vertical Mo$_{0.25}$W$_{0.75}$S$_{2}$/WTe$_{2}$ heterostructure of monolayers | r2SCAN+rVV10 | interlayer binding energy per unit area: 17.7 meV/Å² | vdW gap width: 3.66 angstrom | interface dipole (ID): 0.0898 eV
vertical Mo$_{0.5}$W$_{0.5}$S$_{2}$/MoS$_{2}$ heterostructure of monolayers | r2SCAN+rVV10 | interlayer binding energy per unit area: 17.8 meV/Å² | vdW gap width: 3.40 angstrom | interface dipole (ID): -0.00331 eV
HfNI on antimonene | r2SCAN+rVV10 | interlayer binding energy per unit area: 12.5 meV/Å² | vdW gap width: 3.86 angstrom | interface dipole (ID): -0.145 eV
vertical HfS$_{2}$/BiITe heterostructure of monolayers | r2SCAN+rVV10 | interlayer binding energy per unit area: 12.5 meV/Å² | vdW gap width: 3.49 angstrom | interface dipole (ID): 0.0811 eV
vertical BiI$_{3}$/MoS$_{2}$ heterostructure of monolayers | r2SCAN+rVV10 | interlayer binding energy per unit area: 12.4 meV/Å² | vdW gap width: 3.55 angstrom | interface dipole (ID): -0.0782 eV
vertical BN/HfNCl heterostructure of monolayers | r2SCAN+rVV10 | interlayer binding energy per unit area: 15.0 meV/Å² | vdW gap width: 3.38 angstrom | interface dipole (ID): -0.0197 eV
vertical GeI$_{2}$/In2Se3-tet heterostructure of monolayers | r2SCAN+rVV10 | interlayer binding energy per unit area: 10.9 meV/Å² | vdW gap width: 3.64 angstrom | interface dipole (ID): -0.0521 eV
GaS on ZnPS3 | r2SCAN+rVV10 | interlayer binding energy per unit area: 13.3 meV/Å² | vdW gap width: 3.51 angstrom | interface dipole (ID): -0.0158 eV
vertical CH/BiClTe heterostructure of monolayers | r2SCAN+rVV10 | interlayer binding energy per unit area: 11.8 meV/Å² | vdW gap width: 2.94 angstrom | interface dipole (ID): -0.0813 eV
Mo0.75W0.25Te2 on PtSeTe | r2SCAN+rVV10 | interlayer binding energy per unit area: 15.7 meV/Å² | vdW gap width: 3.87 angstrom | interface dipole (ID): -0.0682 eV
vertical ZrSSe/WS$_{2}$ heterostructure of monolayers | r2SCAN+rVV10 | interlayer binding energy per unit area: 15.7 meV/Å² | vdW gap width: 3.36 angstrom | interface dipole (ID): 0.0682 eV
vertical BiI$_{3}$/SnSe$_{2}$ heterostructure of monolayers | r2SCAN+rVV10 | interlayer binding energy per unit area: 10.2 meV/Å² | vdW gap width: 3.65 angstrom | interface dipole (ID): -0.0397 eV
vertical ScOBr/SnS$_{2}$ heterostructure of monolayers | r2SCAN+rVV10 | interlayer binding energy per unit area: 10.3 meV/Å² | vdW gap width: 3.47 angstrom | interface dipole (ID): -0.0342 eV
vertical ZrNI/PbI$_{2}$ heterostructure of monolayers | r2SCAN+rVV10 | interlayer binding energy per unit area: 10.9 meV/Å² | vdW gap width: 3.80 angstrom | interface dipole (ID): -0.00194 eV
vertical ZrS$_{2}$/WS$_{2}$ heterostructure of monolayers | r2SCAN+rVV10 | interlayer binding energy per unit area: 15.7 meV/Å² | vdW gap width: 3.38 angstrom | interface dipole (ID): 0.0295 eV
vertical MgBr$_{2}$/SnS$_{2}$ heterostructure of monolayers | r2SCAN+rVV10 | interlayer binding energy per unit area: 10.3 meV/Å² | vdW gap width: 3.53 angstrom | interface dipole (ID): -0.0715 eV